Calculated properties

At the r²SCAN level, a Zn atom (bonded to 4 O; 2.67 Å from the defect) at an O vacancy holding one H (charge -1; as H on metal; the missing O was bonded to 1 Ga and 2 Zn; nearest metals Ga at 1.8 Å, Zn at 2.0 Å, Zn at 2.7 Å, Ga at 3.0 Å and Ga at 3.3 Å) in melt-quenched amorphous InGaZnO4 (quench rate 3 K/ps) (remark: such values missed their lab check; a learned potential made the glass; metals trap two of the electrons, and in HSE06 such forms are almost never as stable as charge +1; includes a lasting rearrangement of the glass) shows a C_Q (e²qQ/h) of ⁶⁷Zn of -18.7 MHz and an EFG asymmetry parameter η of 0.88.